Simulation summary

At the HSE06 on r²SCAN geometries level, C_i at the 30° Si-core Shockley partial in the basal plane of hexagonal SiC (carborundum) (P63mc, No. 186) (4H polytype, Burgers vector 1/3⟨1-100⟩, line along ⟨11-20⟩, glide plane (0001), core structure: glide set, with its core atoms paired along the line, one defect per 12.3 Å of line) (remark: the same calculation in r2SCAN missed its lab check in Si) shows an E_b to the dislocation (E_b > 0 attractive), E_F at midgap, q_core = +1, q_bulk = 0 of 2.29 eV, a defect–dislocation interaction energy at defect charge q = +2, with attraction counted as positive of 2.35 eV, a defect–dislocation interaction energy at defect charge q = +1, with attraction counted as positive of 2.34 eV, a defect–dislocation interaction energy at defect charge q = 0, with attraction counted as positive of 2.26 eV and a defect–dislocation interaction energy at defect charge q = -1, with attraction counted as positive of 2.64 eV.
According to r²SCAN on PBEsol geometries, Y substituting for Mo at a ⟨100⟩ edge dislocation in cubic Mo (molybdenum) (Im-3m, No. 229) (slip vector ⟨100⟩ on (011), line sense along ⟨011⟩, one defect per 8.9 Å of dislocation length) (remark: this method missed its lab check in other metals) has a segregation energy to the dislocation, sign chosen so that positive means attraction of 2.69 eV.
According to r²SCAN on PBEsol geometries, substitutional Fe on the Cu site at the 1/2⟨110⟩ edge dislocation in cubic Cu (copper) (Fm-3m, No. 225) (slip vector 1/2⟨110⟩ on (111), line sense along ⟨112⟩, one defect per 8.7 Å of dislocation length) (remark: this method missed its lab check; only the best place tried, as it's hardly bound or is repelled) has a segregation energy to the dislocation, sign chosen so that positive means attraction of 0.04 eV.
According to r²SCAN on PBEsol geometries, Y solute substituting for Rh at the 60° dislocation with Burgers vector 1/2⟨110⟩ in cubic Rh (elemental rhodium) (Fm-3m, No. 225) (slip vector 1/2⟨110⟩ on (111), line sense along ⟨110⟩, one defect per 8.0 Å of dislocation length) (remark: this method missed its lab check in other metals) has a segregation energy to the dislocation, sign chosen so that positive means attraction of 1.22 eV.
According to dielectric-dependent r²SCAN hybrid on r²SCAN geometries, Mg on Ga's site at the As core of the Lomer edge dislocation in GaAs (F-43m) (Burgers vector 1/2⟨110⟩, line along ⟨110⟩, glide plane (001), core structure: 5/7 ring, one defect per 16.0 Å of line) (remark: the same calculation in r2SCAN missed its lab check in Si; includes the potential of a charged line, which depends on the cell; the crystal between the cell's cores is strongly sheared) has a defect–dislocation interaction energy at defect charge q = -1, with attraction counted as positive of 1.28 eV.
According to r²SCAN on PBEsol geometries, interstitial Cl at the 1/2⟨111⟩ 71° mixed dislocation in W (Im-3m) (Burgers vector 1/2⟨111⟩, line along ⟨111⟩, glide plane (110), one defect per 8.2 Å of line) (remark: this method missed its lab check) has a segregation energy to the dislocation, sign chosen so that positive means attraction of 6.36 eV.
At the dielectric-dependent r²SCAN hybrid on r²SCAN geometries level, Ta_i at the 30° Shockley partial in cubic Si (elemental silicon) (Fd-3m, No. 227) (Burgers vector 1/6⟨112⟩, line along ⟨110⟩, glide plane (111), core structure: glide set, with its core atoms paired along the line, one defect per 15.4 Å of line) (remark: the same calculation in r2SCAN missed its lab check) shows an E_b to the dislocation (E_b > 0 attractive), E_F at midgap, q_core = +1, q_bulk = 0 of 0.27 eV.
At the GGA-PBEsol level, Ru on Al's site at the 1/2⟨110⟩ 60° dislocation in Al (Fm-3m) (Burgers vector 1/2⟨110⟩, line along ⟨110⟩, glide plane (111), one defect per 8.5 Å of line) (remark: the same calculation in r2SCAN missed its lab check) shows a segregation energy to the dislocation, sign chosen so that positive means attraction of 0.25 eV.